Computed values

Compound & Symmetry & Case & Theory & Remark & Binding energy (positive for attraction) [eV] \\
\hline
Ru & P63/mmc, hexagonal & pair of substitutional silicon (replacing ruthenium) and interstitial oxygen atoms, supercell of 96 sites, pair distance 2.94 Å, 3 shared host neighbours, O with 4 neighbouring Ru & RPBE on rescaled r²SCAN geometries & not checked against measurements & -0.200 \\
Mo & Im-3m, cubic & Ru_Mo–Cl_Mo defect pair, 108-site cell, d_pair = 3.25 Å, site-to-site distance 3.15 Å, 2 host neighbors in common & RPBE on rescaled r²SCAN geometries & the same calculation in r2SCAN missed its lab check on indium's pairs in Cu and Ag & 0.270 \\